kesterite Cu2ZnSnSe4 (I-4) | M11 | calculated largest E_g near the Fermi energy 5.172 eV | calculated highest occupied to lowest unoccupied eigenvalue gap 5.172 eV; vs experiment: band gap = 1.0 eV (tetragonal)
HfSn3S6Se2 (P3m1), neutral Sn interstitial (Sn_i), 36-atom cell | r2SCAN+D3(BJ) (remark: doubtful: the moment doesn't fit the electron count, so bands are partly filled on this k-mesh) | calculated largest E_g near the Fermi energy 0.436 eV | calculated highest occupied to lowest unoccupied eigenvalue gap 0.000 eV
ordered PdSe0.5S1.5 (P2_1) | r2SCAN meta-GGA | volume per atom 20.9 Å3/atom
ordered ZnSe0.5Te0.5 (Pmm2), neutral Te-on-Zn antisite defect (Te_Zn) (next to 4 Te), 24-atom cell | HSE06 hybrid DFT | calculated highest occupied to lowest unoccupied eigenvalue gap 0.000 eV | total magnetic moment per cell 0.000 μB | largest single-site spin moment (m_max) 0.000 μB
Ba2Nb5O9 (P4/mmm) | PBEsol+DMFT | long-time d-shell moment in the paramagnet (maximum over sites) 0.152 μB | largest equal-time local magnetic moment of any d shell 1.551 μB
antimony sulfobromide (SbSBr) (Pnma), neutral S-on-Sb antisite defect (S_Sb), 24-atom cell | r2SCAN+D3(BJ) | total magnetic moment per cell 1 μB | largest single-site spin moment (m_max) 0.262 μB
Hg2NbF6 (P-31m), neutral Nb-on-Hg antisite defect (Nb_Hg), 27-atom cell, from the pure elements | OFR2 (remark: doubtful: it includes the strain energy of another functional's geometry) | formation energy 2.56 eV
BaMgS2, (001)-oriented slab, about 9 Å thick (on the ordered crystal's own axes), with Sr for the outermost Ba | HISS | calculated energy gap 3.93 eV
cadmium(II) iodide (CdI2) (R-3m), isolated sheet, 1 layer | rVV10 | ionization energy 6.41 eV
L10 NiFe (P4/mmm), (110) slab, 5.2 Å film | DFT (PBEsol) | calculated energy gap 0.00 eV
V4MoPt5 (P4/mmm), (110) slab, 3.8 Å film | vdW-DF-C09 | D(E) averaged from about 0.2 eV below to about 0.2 eV above E_F 1.159 states/eV per atom
CdHg2ZnTe4 (R3m), neutral Hg-on-Te antisite defect (Hg_Te) (next to 3 Cd and 1 Hg), 32-atom cell, from the pure elements | r2SCAN meta-GGA | formation energy 1.86 eV
SrIrIn2 (Cmcm), (001) surface, 8.0 Å film | DFT-LDA (remark: doubtful: it includes the strain energy of another functional's geometry) | E_surf 1.17 J/m2
Hf6B3N2 (C2/m) | HSE06 hybrid DFT (remark: doubtful: it includes the strain energy of another functional's geometry) | ΔE_f -1.08 eV atom⁻¹
MoSi (P4/nmm), neutral B interstitial (B_i), 32-atom cell | PBEsol+DMFT | long-time d-shell moment in the paramagnet (maximum over sites) 0.078 μB | largest equal-time local magnetic moment of any d shell 1.723 μB
Sr3V2O8 (R-3m), Rb substituting for Sr (6-fold site), 1 in 12 | optPBE-vdW | total magnetic moment per cell 1 μB | largest single-site spin moment (m_max) 0.060 μB